Calculated properties

compound	space group	case	functional	remark	result
rhombohedral YNaSTe	R3m	with the lattice vectors of YInSTe	PBEsol	without LO-TO splitting	highest zone-center phonon 241 cm-1
rhombohedral cesium potassium silver antimonide (CsK2Ag3Sb2)	R-3m	with the lattice vectors of RbK2Ag3Sb2	r2SCAN+D3(BJ)-ATM	-	calculated band gap 1.31 eV
orthorhombic zirconium ruthenium oxide (ZrRu3O8)	Immm	-	HSE06	-	calculated band gap 0.00 eV
marcasite-type iron diselenide	Pnnm	+2% biaxial strain parallel to (010)	r²SCAN	-	longest distance from Se to its first shell of neighbours 2.562 Å; strain normal to the (010) plane -0.505 %
tetragonal Sr2OTe	P4/nmm	-	PBEsol	without LO-TO splitting	highest zone-center phonon 395 cm-1
trigonal ordered Mg0.25Hg0.375Zn0.375Te	P3m1	-	r²SCAN	-	formation energy -0.52 eV/atom
Mg3TiRh4	P4/mmm	-	HSE06	-	density of states within about 0.2 eV of the Fermi level 0.290 states/eV per atom
monoclinic rubidium thorium gold sulfide (Rb2ThAu2S4)	C2/m	-	PBEsol	doubtful: this method may have relaxed the cell to another structure than the given one	lowest optical phonon at the zone centre (negative if imaginary) 19.60 cm⁻¹; mean electronic relative permittivity 6.707
tetragonal AlB2N3	I-4m2	biaxially strained by +2.25% in the (110) plane, cell otherwise fixed	PBEsol	-	energy relative to the unstrained cell 15.77 meV/atom; mean in-plane stress, positive in tension 14.94 GPa
monoclinic silver indium antimonide (AgIn2Sb)	Cm	-	PBEsol	-	density 8.110 g/cm³; mean distance to the nearest neighbour 3.001 Å; lattice constant a 5.660 Å; lattice constant b 3.149 Å; lattice constant c 10.56 Å; β of the conventional cell 92.07 °
tetragonal Ca-La-Y-Ag compound CaLaYAg	P4mm	-	LDA	-	volume 27.9 Å³/atom
rhombohedral ordered CdS0.4Se0.6	R3m	+0.5% biaxial strain parallel to (0001)	PET-OMat-S (machine-learned potential)	-	volume 28.5 Å³/atom
tetragonal Rb2GeF4Br2	I4/mmm	-	r²SCAN	-	volume 25.0 Å³/atom
K2NiF4-type Rb2MgF4	-	-	AM05	-	volume 16.6 Å³/atom
monoclinic ordered BaAuAgSn1.5Ge0.5	C2	-	PBEsol	-	calculated band gap 0.00 eV
hexagonal titanium niobium aluminum carbide (TiNbAlC)	P6_3mc	-	PBEsol+DMFT	-	calculated band gap 0.00 eV
monoclinic ordered Mg0.25Zn0.75S0.5Te0.5	Pm	-	HISS+SOC	-	calculated smallest direct gap 1.956 eV; hole mass (harmonic mean over directions) 0.379 m_e
Sn8CSi	I-4	-	HSE06	-	lowest optical phonon at the zone centre (negative if imaginary) 55.88 cm⁻¹
ZrPdIn5	P4/mmm	-	r²SCAN	-	resistivity at 300 K 38.8 μΩ cm
hexagonal tantalum nickel phosphide (TaNiP)	P-6m2	-	PET-OMat-S (machine-learned potential)	-	lowest optical phonon at the zone centre (negative if imaginary) 170.0 cm⁻¹
monoclinic aluminum bismuth selenide (AlBiSe)	P2_1/m	-	rVV10	-	shear modulus (Hill average) 10.79 GPa; Young's modulus (Hill average) 27.49 GPa; Poisson's ratio (Hill average) 0.274
rhombohedral ordered Ga0.6Al0.4As0.2Sb0.8	R3m	-1.6% [0001] uniaxial strain	r²SCAN	doubtful: the gap is so narrow that the bands may be crossed or inverted	calculated band gap 0.05 eV
orthorhombic copper(I) dicyanamide	Cmcm	+2% biaxial strain parallel to (001)	optB88-vdW	-	volume 13.2 Å³/atom
orthorhombic ZnAlPO	Pca2_1	-	PBEsol	without LO-TO splitting	highest zone-center phonon 622 cm-1